clean Si(001)-2x1 with its in-plane lattice constant changed by +1.5%, reaction SiH4(g) → SiH3* + H* (dissociative adsorption) at the two atoms of one dimer (bare Si and bare Si), 2.44 nm² cell by rev-vdW-DF2//r2SCAN+rVV10 (remark: not checked against measurements) -> reactant adsorption energy (negative if bound) -0.36 eV, reaction energy from separated reactants to product -2.03 eV
alpha-cristobalite SiO2 (101) surface, single silanol coverage 4.9 /nm², reaction O-H* + W(NtBu)2(NMe2)2 → O-W(NtBu)2(NMe2)* + HNMe2 (first ligand exchange), 1.63 nm² cell by HSE06-D3(BJ)//r2SCAN+rVV10 (remark: not checked against measurements) -> reactant adsorption energy (negative if bound) -1.24 eV, overall reaction energy, from separated reactants to separated products -1.27 eV, energy of the separated products relative to the separated reactants, at the best site found -1.48 eV, energy change from separated reactants to products still adsorbed on the surface -1.72 eV, E_des of the gaseous product 0.45 eV